DFT results

Crystal	Symmetry	Case	Functional	Remark	Result
complexation equilibrium [Sn(H₂O)₅]²⁺ + C₂H₃O₂⁻ ⇌ [Sn(C₂H₄O₂)(OH)(H₂O)₂]⁺ + 2 H₂O in water	-	ligand, in any protonation state: acetate	DLPNO-CCSD(T)/CBS//B3LYP-D4 plus ωB97M-V/SMD solvation with no outer waters	the same calculation in ωB97M-V/SMD missed its lab check; the method's mean absolute error on like measurements is 9.5 log units	log₁₀ K_bind (25 °C) 11.8
Y,H-codoped polar orthorhombic Hf₀.₅Zr₀.₅O₂ (Pca2₁) with Y on 3.12% of cation sites and H on 1.56% of anion sites	-	zero pressure, one Zr₁₆Hf₁₅YO₆₃H SQS	r2SCAN+rVV10	not checked against measurements	cell parameter a 5.255 Å; b-axis length 5.047 Å; c lattice parameter 5.074 Å
4H-silicon carbide	P6₃mc, #186	Sr dopant on a C site, substitutional site 2a, coordination number 4 with Si ligands, mean bond length at the site 1.89 Å	DD-RSH-CAM	a lower state may be missing	zero-phonon energy for electron capture at a centre of charge +3 1.69 eV; E_rel (e⁻ capture at q = +3) 0.24 eV; ⟨ħω⟩ (e⁻ capture, initial q = +3) 75 meV; HR factor S, lower limit (e⁻ capture, charge state +3) 3.2; classical electron capture barrier for charge state +3 2.25 eV; emission peak energy for radiative electron capture in charge state +3 1.46 eV
pair of neutral B and Mo atoms in vacuum	-	state: lowest found, energy reference: free atoms	scalar-relativistic MP2	not checked against measurements	potential energy of interaction with the atoms 0.4 Å apart 864.3 eV; potential energy of interaction with the atoms 0.45 Å apart 623.9 eV; potential energy of interaction with the atoms 0.5 Å apart 461.8 eV; potential energy of interaction with the atoms 0.6 Å apart 267.6 eV; potential energy of interaction with the atoms 0.7 Å apart 159.8 eV; potential energy of interaction with the atoms 0.8 Å apart 95.12 eV
[Pt(OH)(H₂O)₃]⁺(aq)	-	square-planar geometry, singlet state	B3LYP-D4/C-PCM with no outer waters	-	highest harmonic frequency 3781 1/cm
CCCCC adsorbed on Si-terminated NbSi2(10-12)	-	-	rev-vdW-DF2	-	shortest C-Si distance (adsorbate C, surface Si) 1.87 Å; shortest C-Nb distance (adsorbate C, surface Nb) 2.31 Å; longest carbon-carbon bond length in the adsorbate 1.43 Å
aqueous cleavage of the Si-O bond of Si(OH)-O at a corner of the cube Si8O12, whose other corners bear H (a cluster model of SiO2) by OH⁻	-	associative pathway, 3 additional explicit waters, etchant concentration 1 mol/L	ωB97M-V/C-PCM//B3LYP-D4	this method missed its lab check; the change with temperature is unreliable	log10 of the pseudo-first-order Eyring rate constant per bond in s⁻¹ at 80 °C and 1 mol/L etchant 3.1
amorphous In-Ga-Zn oxide (In:Ga:Zn = 2:1:1)	-	In atom (bonded to 6 O; to 7 O without the defect; 2.37 Å from the defect) at an O vacancy holding one H (charge -1; as H on metal; the missing O was bonded to 3 In and 1 Zn; nearest metals Ga at 1.6 Å, In at 1.7 Å, In at 2.4 Å, Zn at 3.0 Å and In at 3.6 Å)	DFT-r2SCAN	such values missed their lab check, which had only other elements; a learned potential made the glass; metals trap two of the electrons, and in HSE06 such forms are almost never as stable as charge +1	¹¹⁵In nuclear quadrupole coupling constant (C_Q) 175 MHz; EFG tensor asymmetry 0.56
Ta(N(CH₃)₂)5 + SiH₄ → Ta(N(CH₃)₂)4(SiH₃) + HN(CH₃)₂ (silylation, gas phase)	-	-	PBE0-D3(BJ)//ωB97X-D3(BJ)	not checked against measurements	Δ‡H at 298 K (singlet PES, referenced to separated reactants) 105.0 kJ mol⁻¹
amorphous In-Ga-Zn oxide (In:Ga:Zn = 4:1:1)	-	Zn atom (bonded to 4 O; 3.31 Å from the defect) at interstitial H (charge -1; as H on metal; nearest metals In at 1.8 Å, In at 2.5 Å, In at 2.9 Å, Zn at 3.3 Å and Zn at 3.5 Å)	HSE06 on r2SCAN geometries	such values missed their lab check; a learned potential made the glass; usually not the lowest form at this charge; includes a lasting rearrangement of the glass	⁶⁷Zn quadrupole coupling constant (C_Q) 33.0 MHz
gaseous BF3(PMe3)	-	name: trifluoro(trimethylphosphine)boron	ωB97M-V//ωB97X-D3(BJ)	-	weight of P-centered 3p orbitals in the vertical-ionization hole orbital 38 %; weight of F-centered 2p orbitals in the vertical-ionization hole orbital 30 %; weight of C-centered 2p orbitals in the vertical-ionization hole orbital 10 %; weight of H-centered 1s orbitals in the vertical-ionization hole orbital 7 %; weight of P-centered 3s orbitals in the vertical-ionization hole orbital 5 %; RMS radius of the vertically ionized orbital 1.9 Å
B-tantalum pentoxide	-	Ge dopant on a Ta site, atoms exchanged with reservoirs of the pure elements	r2SCAN with HSE06 band edges	not checked against measurements	formation energy with the Fermi level at midgap 5.92 eV; energetically most favorable charge state, Fermi level halfway between VBM and CBM -1 e